Calculated properties

crystal  system  method  remark  energy of the final state relative to the initial state [eV]
SiO2 on Si(110)  Si dangling bond (backed by three Si, a centre of the Pb family) near the interface, 0.7 Å into the Si from interface 2, total charge 0, reaction: Si• + HF → Si-F + H  HSE06  one path at one site in one model; the released atom ends up bonded, not free; an end point may not be fully relaxed; the path dips below its start; not checked against measurements  -0.23
near-interface As dangling-bond trap with Al, Ga and In back bonds (one of each) for Al2O3 on As-terminated In0.5Ga0.5As(001)  1.0 Å into the In0.5Ga0.5As from interface 2, the lower As-terminated (001) face of In0.5Ga0.5As against Al2O3, total charge 0, reaction: As• + H2 → As-H + H  RPBE  one path at one site in one model; the released atom ends up bonded, not free; the end is hardly a minimum; not checked against measurements  0.83
Si dangling-bond defect of the Si_2O≡Si type near the interface of Al2O3 on Si(001)  0.6 Å into the Si from interface 1, the upper (001) face of Si against Al2O3, total charge 0, reaction: Si• + H2O → Si-OH + H  LC-ωPBE  one path at one site in one model; the released atom ends up bonded, not free; an end point may not be fully relaxed; the path dips below its start; not checked against measurements  -0.52
a regular Al-O bond near the interface of amorphous Al2O3 on amorphous InGaZnO4  0.3 Å into the amorphous InGaZnO4 from interface 1, total charge 0, reaction: among the atoms of Al-O + H2, a step that breaks In-O, Zn-O, Zn-O and H-H and forms Zn-O, Zn-H, Zn-O and O-H  r2SCAN+rVV10  one path at one site in one model; not checked against measurements  0.86
a Si dangling bond (backed by three Si) near the interface of HfO2 on Si(001)  0.6 Å into the Si from interface 1, the upper (001) face of Si against HfO2, total charge 0, reaction: Si• + H2O → Si-OH + H  LC-ωPBE  one path at one site in one model; the released atom ends up bonded, not free; an end point may not be fully relaxed; not checked against measurements  0.42
near-interface oxygen vacancy in a-HfO2/a-SiO2  2.0 Å into the amorphous HfO2 from interface 1, total charge 0, reaction: among the atoms of the O vacancy + H2, a step that breaks Hf-H, Hf-O, Hf-H, Hf-O, Hf-O and Hf-H and forms Hf-O, Hf-H, Hf-O, Hf-O, Hf-O, Hf-O, Hf-H, Hf-H and O-Si  r2SCAN  one path at one site in one model; may include a change elsewhere in the stack; the start was held apart, and is no minimum; the start differs between HSE06 and r2SCAN; not checked against measurements  -1.16
near-interface oxygen vacancy in a-HfO2/a-Al2O3  0.9 Å into the amorphous HfO2 from interface 1, total charge 0, reaction: among the atoms of the O vacancy + H2, a step that breaks Hf-H, Hf-H and Al-H and forms Hf-H, Hf-H and Al-H  HISS  one path at one site in one model; not checked against measurements  0.00
vacant O site near the boundary between non-crystalline SiO2 and non-crystalline InGaZnO4 (model 2)  5.4 Å into the amorphous SiO2 from interface 1, total charge 0, reaction: Si-Si + a free H atom → Si• + H-Si, or a bridge of H  r2SCAN+rVV10  one path at one site in one model; the start was held apart, and is no minimum; not checked against measurements  -1.07
O vacancy near the interface of HfO2/SiO2 on Si(001)  1.1 Å into the amorphous HfO2 from interface 2, the first interface of SiO2 with HfO2, total charge 0, reaction: the O vacancy + H2 → 2 H on its cations  r2SCAN+rVV10  one path at one site in one model; the start was held apart, and is no minimum; the H2 is bound to the site; not checked against measurements  -2.49
normal Al-O bond near the interface of a-ZrO2 on a-Al2O3  1.0 Å into the amorphous Al2O3 from interface 1, total charge 0, reaction: among the atoms of Al-O + HF, a step that breaks Zr-F, Zr-F, O-Al, O-H and Al-O and forms O-H, Al-F and Al-F  HISS  one path at one site in one model; an end point may not be fully relaxed; not checked against measurements  -0.27
a regular Al-O bond near the interface of amorphous Al2O3 on amorphous InGaZn4O7  1.3 Å into the amorphous Al2O3 from interface 2, total charge 0, reaction: Al-O + H2 → Al-H + H-O  HSE06  one path at one site in one model; not checked against measurements  1.90
normal Ga-O bond near the interface of a-HfO2 on a-InGaZnO4  1.4 Å into the amorphous InGaZnO4 from interface 2, total charge 0, reaction: among the atoms of Ga-O + H2, a step that breaks Ga-O and H-H and forms Ga-O, In-H, Zn-O and O-H  r2SCAN+rVV10  one path at one site in one model; not checked against measurements  -0.12